amorphous In-Ga-Zn oxide (In:Ga:Zn = 4:2:3), O atom (of those within 4 Å) whose 1s level changes most at an O vacancy (charge +2)
functional: HSE06 on r2SCAN geometries
remark: such values missed their lab check; a learned potential made the glass; some sites aren't minima in HSE06; some sites include a lasting rearrangement of the glass
mean magnitude of the ¹⁷O quadrupolar coupling constant C_Q over 24 sites: 3.59 MHz
lowest absolute value of C_Q(¹⁷O) across 24 sites: 1.43 MHz
largest absolute ¹⁷O quadrupole coupling constant C_Q among 24 sites: 6.10 MHz
variability (1 SD) in the magnitude of the ¹⁷O QCC (C_Q) across 24 sites: 1.46 MHz
⟨abs(C_Q)⟩ of ¹⁷O over 5 sites bonded to 2 In, 1 Ga and 1 Zn: 2.32 MHz
mean absolute value of C_Q(O-17) over the 3 sites bonded to 3 In: 5.53 MHz

amorphous oxide with a metal composition of In:Ga:Zn = 3:2:1, hydroxyl's O at interstitial H (charge +1)
functional: r²SCAN
remark: such values missed their lab check; a learned potential made the glass; some sites include a lasting rearrangement of the glass
mean magnitude of the ¹⁷O quadrupolar coupling constant C_Q over 32 sites: 5.46 MHz
lowest absolute value of C_Q(¹⁷O) across 32 sites: 4.21 MHz
largest absolute ¹⁷O quadrupole coupling constant C_Q among 32 sites: 7.07 MHz
variability (1 SD) in the magnitude of the ¹⁷O QCC (C_Q) across 32 sites: 0.75 MHz
3-site mean of the magnitude of C_Q = eQV_zz/h for O-17 bound to 1 Ga and 1 Zn: 6.35 MHz
mean absolute value of C_Q(O-17) over the 4 sites bonded to 2 In: 5.48 MHz

amorphous Ga-Zn oxide (Ga:Zn = 1:2), O atom (of those within 4 Å) whose 1s level changes most at an O vacancy (charge 0)
functional: LAK on r2SCAN geometries
remark: such values missed their lab check; a learned potential made the glass; some sites include a lasting rearrangement of the glass
5-site mean of the magnitude of C_Q = eQV_zz/h for O-17 bound to 1 Ga and 3 Zn: 3.20 MHz
mean absolute value of C_Q(O-17) over the 8 sites bonded to 4 Zn: 2.28 MHz

a-In-Ga-O (cation ratio In:Ga = 2:1), O atom (of those within 4 Å) whose 1s level changes most at an O vacancy holding one H (charge +1)
functional: r²SCAN
remark: such values missed their lab check; a learned potential made the glass; some sites aren't minima in HSE06; some sites include a lasting rearrangement of the glass
mean magnitude of the ¹⁷O quadrupolar coupling constant C_Q over 24 sites: 3.67 MHz
lowest absolute value of C_Q(¹⁷O) across 24 sites: 1.34 MHz
largest absolute ¹⁷O quadrupole coupling constant C_Q among 24 sites: 6.04 MHz
variability (1 SD) in the magnitude of the ¹⁷O QCC (C_Q) across 24 sites: 1.39 MHz
5-site mean of the magnitude of C_Q = eQV_zz/h for O-17 bound to 2 In and 1 Ga: 5.09 MHz
3-site mean of the magnitude of C_Q = eQV_zz/h for O-17 bound to 2 In and 2 Ga: 2.74 MHz

amorphous Ga-Zn oxide (Ga:Zn = 2:1), O atom (of those within 4 Å) whose 1s level changes most at an O vacancy (charge +2)
functional: HSE06 on r2SCAN geometries
remark: such values missed their lab check; a learned potential made the glass; some sites include a lasting rearrangement of the glass
mean absolute value of C_Q(O-17) over the 9 sites bonded to 3 Ga: 6.27 MHz
3-site mean of the magnitude of C_Q = eQV_zz/h for O-17 bound to 3 Ga and 1 Zn: 3.83 MHz
3-site mean of the magnitude of C_Q = eQV_zz/h for O-17 bound to 1 Ga and 3 Zn: 4.36 MHz

a-Ga-Zn-O (cation ratio Ga:Zn = 5:1), O atom (of those within 4 Å) whose 1s level changes most at an O vacancy (charge 0)
functional: HSE06 on r2SCAN geometries
remark: such values missed their lab check; a learned potential made the glass; some sites include a lasting rearrangement of the glass
mean absolute value of C_Q(O-17) over the 7 sites bonded to 3 Ga: 5.12 MHz
3-site mean of the magnitude of C_Q = eQV_zz/h for O-17 bound to 3 Ga and 1 Zn: 2.18 MHz

amorphous oxide with a metal composition of In:Ga:Zn = 5:1:3, O atom (of those within 4 Å) whose 1s level changes most at interstitial H (charge -1)
functional: HSE06 on r2SCAN geometries
remark: such values missed their lab check; a learned potential made the glass; some sites include a lasting rearrangement of the glass; most sites probably have a lower form
mean magnitude of the ¹⁷O quadrupolar coupling constant C_Q over 24 sites: 3.40 MHz
lowest absolute value of C_Q(¹⁷O) across 24 sites: 0.91 MHz
largest absolute ¹⁷O quadrupole coupling constant C_Q among 24 sites: 5.95 MHz
variability (1 SD) in the magnitude of the ¹⁷O QCC (C_Q) across 24 sites: 1.53 MHz
3-site mean of the magnitude of C_Q = eQV_zz/h for O-17 bound to 2 In and 1 Zn: 4.86 MHz
5-site mean of the magnitude of C_Q = eQV_zz/h for O-17 bound to 2 In and 2 Zn: 2.43 MHz

amorphous In-Zn oxide (In:Zn = 1:1), hydroxyl's O at interstitial H (charge -1; with two electrons trapped on metals)
functional: LAK on r2SCAN geometries
remark: such values missed their lab check; a learned potential made the glass; most sites may ionize in a larger cell; some sites aren't minima in HSE06; most sites include a lasting rearrangement of the glass; most sites are probably less stable than at charge +1
mean absolute value of C_Q(O-17) over the 7 sites bonded to 3 In: 5.67 MHz
3-site mean of the magnitude of C_Q = eQV_zz/h for O-17 bound to 1 In and 2 Zn: 5.67 MHz
mean absolute value of C_Q(O-17) over the 4 sites bonded to 3 Zn: 5.23 MHz

In2O3 with an amorphous structure, O atom (of those within 4 Å) whose 1s level changes most at an O vacancy holding one H (charge +1)
functional: HSE06 on r2SCAN geometries
remark: such values missed their lab check; a learned potential made the glass; some sites include a lasting rearrangement of the glass
mean magnitude of the ¹⁷O quadrupolar coupling constant C_Q over 21 sites: 3.69 MHz
lowest absolute value of C_Q(¹⁷O) across 21 sites: 1.22 MHz
largest absolute ¹⁷O quadrupole coupling constant C_Q among 21 sites: 6.27 MHz
variability (1 SD) in the magnitude of the ¹⁷O QCC (C_Q) across 21 sites: 1.66 MHz
mean absolute value of C_Q(O-17) over the 10 sites bonded to 3 In: 5.24 MHz
mean absolute value of C_Q(O-17) over the 11 sites bonded to 4 In: 2.28 MHz

a-InGaZnO4 obtained at a quenching rate of 3 K ps⁻¹, O atom (of those within 4 Å) whose 1s level changes most at an O vacancy (charge +2)
functional: HSE06 on r2SCAN geometries
remark: such values missed their lab check; a learned potential made the glass; some sites aren't minima in HSE06; some sites include a lasting rearrangement of the glass
mean absolute value of C_Q(O-17) over the 3 sites bonded to 3 In: 5.91 MHz
⟨abs(C_Q)⟩ of ¹⁷O over 4 sites bonded to 1 In, 1 Ga and 1 Zn: 4.50 MHz
⟨abs(C_Q)⟩ of ¹⁷O over 4 sites bonded to 1 In, 1 Ga and 2 Zn: 2.75 MHz

amorphous oxide with a metal composition of In:Ga:Zn = 1:3:6, hydroxyl's O at interstitial H (charge -1; with two electrons trapped on metals)
functional: HSE06 on r2SCAN geometries
remark: such values missed their lab check; a learned potential made the glass; some sites may ionize in a larger cell; some sites include a lasting rearrangement of the glass; most sites are probably less stable than at charge +1
mean magnitude of the ¹⁷O quadrupolar coupling constant C_Q over 32 sites: 5.47 MHz
lowest absolute value of C_Q(¹⁷O) across 32 sites: 3.64 MHz
largest absolute ¹⁷O quadrupole coupling constant C_Q among 32 sites: 7.58 MHz
variability (1 SD) in the magnitude of the ¹⁷O QCC (C_Q) across 32 sites: 0.95 MHz
7-site mean of the magnitude of C_Q = eQV_zz/h for O-17 bound to 1 Ga and 1 Zn: 6.06 MHz
9-site mean of the magnitude of C_Q = eQV_zz/h for O-17 bound to 1 Ga and 2 Zn: 5.10 MHz

amorphous In-Ga-Zn oxide (In:Ga:Zn = 2:1:2), O atom (of those within 4 Å) whose 1s level changes most at an O vacancy (charge 0)
functional: HSE06 on r2SCAN geometries
remark: such values missed their lab check; a learned potential made the glass; some sites may ionize in a larger cell; some sites include a lasting rearrangement of the glass
3-site mean of the magnitude of C_Q = eQV_zz/h for O-17 bound to 1 In and 2 Ga: 4.93 MHz

a-In-Ga-O (cation ratio In:Ga = 1:5), O atom (of those within 4 Å) whose 1s level changes most at an O vacancy holding one H (charge -1; with two electrons trapped on metals)
functional: HSE06 on r2SCAN geometries
remark: such values missed their lab check; a learned potential made the glass; some sites may ionize in a larger cell; some sites aren't minima in HSE06; some sites include a lasting rearrangement of the glass; most sites are probably less stable than at charge +1
mean magnitude of the ¹⁷O quadrupolar coupling constant C_Q over 29 sites: 5.01 MHz
lowest absolute value of C_Q(¹⁷O) across 29 sites: 2.78 MHz
largest absolute ¹⁷O quadrupole coupling constant C_Q among 29 sites: 6.72 MHz
variability (1 SD) in the magnitude of the ¹⁷O QCC (C_Q) across 29 sites: 1.07 MHz
mean absolute value of C_Q(O-17) over the 12 sites bonded to 3 Ga: 5.48 MHz
10-site mean of the magnitude of C_Q = eQV_zz/h for O-17 bound to 1 In and 2 Ga: 5.15 MHz

amorphous oxide with a metal composition of In:Ga:Zn = 1:1:4, O atom (of those within 4 Å) whose 1s level changes most at an O vacancy holding one H (charge -1; with two electrons trapped on metals)
functional: r²SCAN
remark: such values missed their lab check; a learned potential made the glass; most sites may ionize in a larger cell; some sites include a lasting rearrangement of the glass; most sites are probably less stable than at charge +1
mean magnitude of the ¹⁷O quadrupolar coupling constant C_Q over 22 sites: 3.19 MHz
lowest absolute value of C_Q(¹⁷O) across 22 sites: 1.09 MHz
largest absolute ¹⁷O quadrupole coupling constant C_Q among 22 sites: 5.07 MHz
variability (1 SD) in the magnitude of the ¹⁷O QCC (C_Q) across 22 sites: 1.16 MHz
⟨abs(C_Q)⟩ of ¹⁷O over 3 sites bonded to 1 In, 1 Ga and 2 Zn: 2.57 MHz
4-site mean of the magnitude of C_Q = eQV_zz/h for O-17 bound to 1 In and 3 Zn: 2.46 MHz